Calculated properties

According to r2SCAN+rVV10, a freestanding ZrO$_2$ membrane with (011) faces and 12 cation layers, derived from the centrosymmetric Pbcn polymorph (indexed on a 5.0 × 5.6 × 5.2 Å cell, bare) (remark: not checked against measurements; the Pbcn crystal isn't quite a minimum; the film left that phase as it relaxed, and what it became depends on the search) has a slab energy in excess of the bulk crystal divided by the total area of both surfaces of 1.662 J m⁻², an energy with respect to the bulk monoclinic (P21/c) phase of 474.7 meV per cation and an absolute vacuum-level difference between the two surfaces of 0.01 eV.